VHf2Se4Te2 [P3m1, no. 156], in the unit cell of Hf2SnSe4Te2 by rVV10+SOC → calculated band-gap energy 0.0 eV
phenacite-type germanium(IV) nitride, 10 GPa by r²SCANh → calculated band-gap energy 4.1 eV
Zn2Pb3Te5 [C2/m, no. 12] by HSE06 → calculated band-gap energy 0.0 eV
RbBrF2 [P6_3/mmc, no. 194] by r²SCAN → calculated band-gap energy 3.4 eV
AlCu2V [Fm-3m, no. 225] by LDA → calculated band-gap energy 0.0 eV
ZnHf2N [P6_3/mmc, no. 194] by SG4 → calculated band-gap energy 0.0 eV
Cd4MgSSe4 [R3m, no. 160], in the unit cell of MgZn4SSe4 by HSE06 → calculated band-gap energy 2.2 eV
Rh2AgIn [P4/mmm], on the lattice of Rh2ZnIn by HSE06 → calculated band-gap energy 0.0 eV
Lu2YK3Te6 [C2/m, no. 12] by DD-r²SCANH → calculated band-gap energy 2.5 eV
InSc2N3 [P-3m1, no. 164], -3.6% isotropic strain within the (0001) plane by GW (G₀W₀@r²SCAN) → calculated band-gap energy 1.8 eV
Li5Se [P-62m] by HSE06 → calculated band-gap energy 0.0 eV
rock-salt SnTe [Fm-3m], +2% biaxial strain in the (111) plane, other dimensions held by HISS+SOC (remark: doubtful: so small a gap may close between the k-points) → calculated band-gap energy 0.0 eV [measured: unstrained SnTe (NaCl type, Fm-3m): band gap = 0.18 eV (300 K)]
MgAg2SiS4 [I-42m], on the lattice of MgAg2GeS4 by LDA → calculated band-gap energy 1.3 eV
Cd2MgSTe2 [C2, no. 5] by TASK → calculated band-gap energy 1.7 eV
Ag2Ga2SSe3 [C2] by MS2 → calculated band-gap energy 0.8 eV
half-Heusler lithium zinc arsenide, under uniaxial strain of -2% in the [110] direction by M11 → calculated band-gap energy 5.5 eV [measured: unstrained LiZnAs (F-43m): band gap = 1.5 eV (direct)]